triclinic Li<sub>3</sub>Mn<sub>2</sub>(P<sub>2</sub>O<sub>7</sub>)<sub>2</sub> (P1); r2SCAN+U; B<sub>0</sub> 72 GPa
monoclinic Ba<sub>15</sub>SrTi<sub>24</sub>O<sub>64</sub> (Cm); DFT (r2SCAN); ΔH<sub>f</sub> -3.34 eV per atom